First-principles data

We ran HSE06 on r2SCAN geometries on the metal atom (of those within 4 Å) whose 1s level changes most at an O vacancy (charge +2) in a-InGaZnO4 obtained at a quenching rate of 270 K ps⁻¹ (remark: such values missed their lab check, which had only other elements; a learned potential made the glass; some sites aren't minima in HSE06; some sites include a lasting rearrangement of the glass) and found that its size of the quadrupole coupling C_Q of ¹¹⁵In (mean over 13 sites where that is In) is 308 MHz, its size of the quadrupole coupling C_Q of ¹¹⁵In (lowest of 13 sites where that is In) is 137 MHz, its size of the quadrupole coupling C_Q of ¹¹⁵In (highest of 13 sites where that is In) is 535 MHz, its scatter (1σ) of the size of the quadrupole coupling C_Q of ¹¹⁵In (over 13 sites where that is In) is 111 MHz, its size of the quadrupole coupling C_Q of ¹¹⁵In (mean over the 4 sites where it's bonded to 4 O) is 400 MHz and its size of the quadrupole coupling C_Q of ¹¹⁵In (mean over the 7 sites where it's bonded to 5 O) is 287 MHz.